- GaAlIn2As4 (P2/m): PET-MAD-S 1.6 (machine-learned potential) (remark: doubtful: the cell and its end members may not have kept one structure) mixing energy relative to GaAl3As4 and GaIn3As4 in the P2/m structure 11.49 meV per atom